DFT results

compound	space group	case	experimental value	method	remark	ionisation energy [eV]
Al₂MgSiN₄	Pmn2₁	(110) surface plane	-	r²SCAN	-	5.06
strontium gallium aluminum telluride SrGaAlTe₄	P4/nbm	(100) surface plane	-	r2SCAN+rVV10	-	5.77
cobaltite (cobalt sulfarsenide)	-	(010) surface plane, spin-restricted	-	r²SCAN	-	5.55
zinc metavanadate (ZnV₂O₆)	C2/m	(201) surface plane	-	r²SCAN	-	8.51
potassium barium vanadium sulfide KBaVS₄	Pnma	(001) surface plane	-	r2SCAN+rVV10	-	4.80
BaCdGeTe4	Ama2	(110) surface	-	r2SCAN+rVV10	-	5.44
Sc₆TeO₁₂	R-3	(0001) surface plane	-	r²SCAN	-	7.01
Li₂GeTe₃	Cmc2₁	(100) surface plane	-	r2SCAN+rVV10	-	5.37
CsSmO2	P63/mmc	(0001) surface	-	r²SCAN	4f levels left out	2.17
ilmenite-type ZnGeO3	R-3	(0001) surface	-	r²SCAN	-	6.73
rubidium copper tantalum telluride RbCu₂TaTe₄	Ama2	(010) surface plane	-	r²SCAN	-	4.14
magnesium aluminum oxide Mg₂Al₂O₅	Ima2	(010) surface plane	-	r²SCAN	-	6.45
calcium titanium oxide CaTi₃O₇	Pnma	(100) surface plane	-	r²SCAN	-	5.32
strontium calcium titanium oxide SrCa₂Ti₂O₇	Cmc2₁	(100) surface plane	-	r²SCAN	-	4.66
zinc beryllium telluride ZnBeTe₂	P-4m2	(112) surface plane	-	r²SCAN	-	5.45
chalcopyrite cadmium germanium arsenide	-	(110) surface plane	-	r2SCAN+rVV10	-	5.25
CdSiAsP	Cc	(010) surface plane	-	r2SCAN+rVV10	-	5.54
Cd7BeIn16Br32	C2/m	(10-1) surface	-	r²SCAN	-	5.66
BaSbSe₂F	P-1	(001) surface plane	-	r2SCAN+rVV10	-	5.79
CaSi₂B₂O₈	P-1	(1-10) surface plane	-	r2SCAN+rVV10	-	6.21
CrSiTe3	R-3	(0001) surface	-	r2SCAN+rVV10	-	5.28
calcium niobium oxide Ca₄Nb₂O₉	P2₁/c	(10-3) surface plane	-	r²SCAN	-	5.94
stishovite (silica)	-	(100) surface plane	SiO2 (amorphous): ionisation energy 9.4 eV	r²SCAN	-	8.93
indium vanadium chloride InVCl₃	P6₃cm	(11-20) surface plane	-	r2SCAN+rVV10	-	4.89